{"compound": "CaMgSSe", "space_group": "R3m, #160", "method": "r2SCAN+rVV10", "bulk modulus B_0 [GPa]": 65}
{"compound": "Al2C2OSr2", "space_group": "R-3m, #166", "method": "r²SCAN", "bulk modulus B_0 [GPa]": 113}
{"compound": "Cu3LiO8P4Y8", "space_group": "P63mc, #186", "method": "r²SCAN", "bulk modulus B_0 [GPa]": 125}
{"compound": "Hf4In2N3", "space_group": "R-3m, #166", "method": "r²SCAN", "bulk modulus B_0 [GPa]": 160}
{"compound": "Cu2GaPd5", "space_group": "Pbam, #55", "method": "r²SCAN", "bulk modulus B_0 [GPa]": 174}
{"compound": "BiCs4NbO3Rb", "space_group": "Pca21, #29", "method": "r2SCAN+rVV10", "bulk modulus B_0 [GPa]": 10}
{"compound": "LaN4Zr2", "space_group": "Fd-3m, #227", "method": "r²SCAN", "bulk modulus B_0 [GPa]": 166}
{"compound": "Al6Ca4O13", "space_group": "I-43m, #217", "method": "r²SCAN", "bulk modulus B_0 [GPa]": 101}